First-principles data

With r²SCAN shifted to the HSE06 gap, we obtain for tetragonal tungsten bronze Ba3TiTa4O15 (No. 127) a refractive index n (λ → ∞) of 2.15, a high-frequency dielectric constant of 4.62, a RI at 589 nm of 2.22, an optical anisotropy Δn in the long-wavelength limit of 0.066, a birefringence at a wavelength of 589 nm of 0.088 and a V-number of 23.
With r²SCAN+U+rVV10 shifted to the HSE06 gap, we obtain for Cs3Rb3MnCl8 (No. 166) a refractive index n (λ → ∞) of 1.56, a high-frequency dielectric constant of 2.43, a RI at 589 nm of 1.58, an optical anisotropy Δn in the long-wavelength limit of 0.006, a birefringence at a wavelength of 589 nm of 0.006 and a V-number of 46.
Calculations on Tl3YBi2S6 (No. 12) with r²SCAN shifted to the HSE06 gap + spin-orbit coupling yield a refractive index n (λ → ∞) of 3.35, a high-frequency dielectric constant of 11.2, a RI at 589 nm of 4.24, an optical anisotropy Δn in the long-wavelength limit of 0.073, a birefringence at a wavelength of 589 nm of 0.122 and a lowest photon energy with direct absorption coefficient α_dir ≥ 1 μm⁻¹ of 1.65 eV.
Calculations on Cd3ZnSe4 (No. 215) with r²SCAN+rVV10 shifted to the HSE06 gap yield a refractive index n (λ → ∞) of 2.49, a high-frequency dielectric constant of 6.20, a RI at 589 nm of 2.72, a lowest photon energy with direct absorption coefficient α_dir ≥ 1 μm⁻¹ of 1.72 eV, a calculated absorption onset relative to the band gap of 0.02 eV and a lowest photon energy with direct absorption coefficient α_dir ≥ 10 μm⁻¹ of 3.02 eV.
With r²SCAN shifted to the HSE06 gap, we obtain for Na5PS4F2 (No. 38) a refractive index n (λ → ∞) of 1.82, a high-frequency dielectric constant of 3.30, a RI at 589 nm of 1.87, an optical anisotropy Δn in the long-wavelength limit of 0.011, a birefringence at a wavelength of 589 nm of 0.014 and a V-number of 24.
With r²SCAN+U shifted to the HSE06 gap, we obtain for NiAl2O4 (No. 91) a refractive index n (λ → ∞) of 1.79, a high-frequency dielectric constant of 3.19, a RI at 589 nm of 1.81, an optical anisotropy Δn in the long-wavelength limit of 0.001, a birefringence at a wavelength of 589 nm of 0.001 and a V-number of 57. When NiAl2O4 (Fd-3m) is measured, the refractive index is 1.875 (at 589 nm).
Calculations on LiMn3Al2O6(OH)6 (C2/m) with r²SCAN+U+rVV10 shifted to the HSE06 gap yield a refractive index n (λ → ∞) of 1.95, a high-frequency dielectric constant of 3.81, a RI at 589 nm of 2.02, an optical anisotropy Δn in the long-wavelength limit of 0.216, a birefringence at a wavelength of 589 nm of 0.268 and a lowest photon energy with direct absorption coefficient α_dir ≥ 1 μm⁻¹ of 2.67 eV.
With r²SCAN shifted to the HSE06 gap, we obtain for GeSiS4 (No. 82) a refractive index n (λ → ∞) of 2.30, a high-frequency dielectric constant of 5.27, a RI at 589 nm of 2.39, an optical anisotropy Δn in the long-wavelength limit of 0.066, a birefringence at a wavelength of 589 nm of 0.064 and a V-number of 18.
Calculations on KTlBe2F8 (No. 12) with r²SCAN shifted to the HSE06 gap yield a refractive index n (λ → ∞) of 1.42, a high-frequency dielectric constant of 2.03, a RI at 589 nm of 1.43, an optical anisotropy Δn in the long-wavelength limit of 0.022, a birefringence at a wavelength of 589 nm of 0.024 and a V-number of 57.
With r²SCAN+rVV10 shifted to the HSE06 gap, we obtain for BaGeSiS4 (No. 11) a refractive index n (λ → ∞) of 2.30, a high-frequency dielectric constant of 5.29, a RI at 589 nm of 2.41, an optical anisotropy Δn in the long-wavelength limit of 0.063, a birefringence at a wavelength of 589 nm of 0.073 and a V-number of 16.
With r²SCAN+rVV10 shifted to the HSE06 gap, we obtain for Rb3La2YSe6 (C2/m) a refractive index n (λ → ∞) of 2.23, a high-frequency dielectric constant of 4.98, a RI at 589 nm of 2.37, an optical anisotropy Δn in the long-wavelength limit of 0.111, a birefringence at a wavelength of 589 nm of 0.149 and a V-number of 11.
With r²SCAN+rVV10 shifted to the HSE06 gap, we obtain for K2TiSe3 (No. 15) a refractive index n (λ → ∞) of 2.41, a high-frequency dielectric constant of 5.82, a RI at 589 nm of 2.43, an optical anisotropy Δn in the long-wavelength limit of 0.423, a birefringence at a wavelength of 589 nm of 0.192 and a lowest photon energy with direct absorption coefficient α_dir ≥ 1 μm⁻¹ of 1.81 eV.
Calculations on Tb3Ga5O12 (Ia-3d) with r²SCAN shifted to the HSE06 gap (remark: 4f levels left out) yield a refractive index n (λ → ∞) of 1.90, a high-frequency dielectric constant of 3.61, a RI at 589 nm of 1.93, a V-number of 49, a lowest photon energy with direct absorption coefficient α_dir ≥ 1 μm⁻¹ of 5.26 eV and a calculated absorption onset relative to the band gap of 0.00 eV. In experiments on Tb3Ga5O12 (Ia-3d), the refractive index is 1.95 (ceramic).
With r²SCAN shifted to the HSE06 gap, we obtain for KSb2O4(PO4) (No. 15) a refractive index n (λ → ∞) of 1.72, a high-frequency dielectric constant of 2.95, a RI at 589 nm of 1.74, an optical anisotropy Δn in the long-wavelength limit of 0.011, a birefringence at a wavelength of 589 nm of 0.012 and a V-number of 48.
Calculations on InGa2Sb3 (No. 9) with r²SCAN+rVV10 shifted to the HSE06 gap yield a refractive index n (λ → ∞) of 3.75, a high-frequency dielectric constant of 14.0, a RI at 589 nm of 5.06, an optical anisotropy Δn in the long-wavelength limit of 0.007, a birefringence at a wavelength of 589 nm of 0.149 and a lowest photon energy with direct absorption coefficient α_dir ≥ 1 μm⁻¹ of 0.74 eV.
With r²SCAN+U shifted to the HSE06 gap, we obtain for RbNaMoF6 (No. 163) a refractive index n (λ → ∞) of 1.45, a high-frequency dielectric constant of 2.09, a RI at 589 nm of 1.46, an optical anisotropy Δn in the long-wavelength limit of 0.010, a birefringence at a wavelength of 589 nm of 0.011 and a lowest photon energy with direct absorption coefficient α_dir ≥ 1 μm⁻¹ of 5.54 eV.
With r²SCAN shifted to the HSE06 gap, we obtain for Zn2(OH)3Cl (Pnma) a refractive index n (λ → ∞) of 1.70, a high-frequency dielectric constant of 2.90, a RI at 589 nm of 1.72, an optical anisotropy Δn in the long-wavelength limit of 0.011, a birefringence at a wavelength of 589 nm of 0.012 and a V-number of 53.
With r²SCAN shifted to the HSE06 gap, we obtain for Li2MnHfS4 (P2/m) a refractive index n (λ → ∞) of 2.55, a high-frequency dielectric constant of 6.51, a RI at 589 nm of 2.81, an optical anisotropy Δn in the long-wavelength limit of 0.230, a birefringence at a wavelength of 589 nm of 0.430 and a lowest photon energy with direct absorption coefficient α_dir ≥ 1 μm⁻¹ of 2.22 eV.
With r²SCAN+U shifted to the HSE06 gap, we obtain for CoAlTeO6 (No. 15) a refractive index n (λ → ∞) of 2.19, a high-frequency dielectric constant of 4.80, a RI at 589 nm of 2.47, an optical anisotropy Δn in the long-wavelength limit of 0.047, a birefringence at a wavelength of 589 nm of 0.156 and a lowest photon energy with direct absorption coefficient α_dir ≥ 1 μm⁻¹ of 2.38 eV.
Calculations on AlTi2VO6 (P1) with r²SCAN+U shifted to the HSE06 gap yield a refractive index n (λ → ∞) of 2.53, a high-frequency dielectric constant of 6.42, a RI at 589 nm of 3.22, an optical anisotropy Δn in the long-wavelength limit of 0.189, a birefringence at a wavelength of 589 nm of 1.671 and a lowest photon energy with direct absorption coefficient α_dir ≥ 1 μm⁻¹ of 1.67 eV.
With r²SCAN+U+rVV10 shifted to the HSE06 gap, we obtain for Ni(SO4)2 (No. 12) a refractive index n (λ → ∞) of 2.42, a high-frequency dielectric constant of 5.85, an optical anisotropy Δn in the long-wavelength limit of 1.380, a birefringence at a wavelength of 589 nm of 0.809, a lowest photon energy with direct absorption coefficient α_dir ≥ 1 μm⁻¹ of 1.93 eV and a calculated absorption onset relative to the band gap of 0.10 eV.
Calculations on K3NaZn2F8 (No. 164) with r²SCAN shifted to the HSE06 gap yield a refractive index n (λ → ∞) of 1.39, a high-frequency dielectric constant of 1.94, a RI at 589 nm of 1.40, an optical anisotropy Δn in the long-wavelength limit of 0.020, a birefringence at a wavelength of 589 nm of 0.021 and a V-number of 91.
With r²SCAN shifted to the HSE06 gap, we obtain for Rb2KPuO5 (No. 71) a refractive index n (λ → ∞) of 1.91, a high-frequency dielectric constant of 3.64, a RI at 589 nm of 1.99, an optical anisotropy Δn in the long-wavelength limit of 0.024, a birefringence at a wavelength of 589 nm of 0.051 and a V-number of 13.
Calculations on YZrSbO6 (P-31c) with r²SCAN shifted to the HSE06 gap yield a refractive index n (λ → ∞) of 1.92, a high-frequency dielectric constant of 3.69, a RI at 589 nm of 1.95, an optical anisotropy Δn in the long-wavelength limit of 0.096, a birefringence at a wavelength of 589 nm of 0.102 and a V-number of 43.
Calculations on FrLa2F7 (No. 65) with r²SCAN shifted to the HSE06 gap yield a refractive index n (λ → ∞) of 1.49, a high-frequency dielectric constant of 2.23, a RI at 589 nm of 1.50, an optical anisotropy Δn in the long-wavelength limit of 0.013, a birefringence at a wavelength of 589 nm of 0.013 and a V-number of 80.
With r²SCAN shifted to the HSE06 gap, we obtain for LaNiN3 (C2/m) a refractive index n (λ → ∞) of 2.96, a high-frequency dielectric constant of 8.77, a RI at 589 nm of 3.82, an optical anisotropy Δn in the long-wavelength limit of 1.158, a birefringence at a wavelength of 589 nm of 2.085 and a lowest photon energy with direct absorption coefficient α_dir ≥ 1 μm⁻¹ of 1.57 eV.
With r²SCAN+U shifted to the HSE06 gap, we obtain for Cs4Mn2PdF12 (No. 141) a refractive index n (λ → ∞) of 1.59, a high-frequency dielectric constant of 2.52, a RI at 589 nm of 1.61, an optical anisotropy Δn in the long-wavelength limit of 0.022, a birefringence at a wavelength of 589 nm of 0.024 and a V-number of 30.
With r²SCAN+rVV10 shifted to the HSE06 gap, we obtain for CaPbBr4 (P2/m) a refractive index n (λ → ∞) of 2.00, a high-frequency dielectric constant of 4.00, a RI at 589 nm of 2.07, an optical anisotropy Δn in the long-wavelength limit of 0.089, a birefringence at a wavelength of 589 nm of 0.100 and a V-number of 20.
Calculations on Sr2ZnZrS5 (No. 36) with r²SCAN shifted to the HSE06 gap yield a refractive index n (λ → ∞) of 2.46, a high-frequency dielectric constant of 6.04, a RI at 589 nm of 2.68, an optical anisotropy Δn in the long-wavelength limit of 0.125, a birefringence at a wavelength of 589 nm of 0.173 and a lowest photon energy with direct absorption coefficient α_dir ≥ 1 μm⁻¹ of 2.19 eV.
With r²SCAN+rVV10 shifted to the HSE06 gap, we obtain for ZnCl6 (No. 2) a refractive index n (λ → ∞) of 1.95, a high-frequency dielectric constant of 3.82, a RI at 589 nm of 2.02, an optical anisotropy Δn in the long-wavelength limit of 0.690, a birefringence at a wavelength of 589 nm of 0.808 and a lowest photon energy with direct absorption coefficient α_dir ≥ 1 μm⁻¹ of 3.82 eV.
Calculations on AgIn2PSe2 (No. 119) with r²SCAN+rVV10 shifted to the HSE06 gap yield a refractive index n (λ → ∞) of 2.86, a high-frequency dielectric constant of 8.19, a RI at 589 nm of 3.02, an optical anisotropy Δn in the long-wavelength limit of 0.025, a birefringence at a wavelength of 589 nm of 0.166 and a lowest photon energy with direct absorption coefficient α_dir ≥ 1 μm⁻¹ of 0.89 eV.
With r²SCAN shifted to the HSE06 gap, we obtain for Na2Ba4Ru2O11 (No. 38) a refractive index n (λ → ∞) of 2.28, a high-frequency dielectric constant of 5.21, a RI at 589 nm of 2.43, an optical anisotropy Δn in the long-wavelength limit of 0.128, a birefringence at a wavelength of 589 nm of 0.174 and a lowest photon energy with direct absorption coefficient α_dir ≥ 1 μm⁻¹ of 1.35 eV.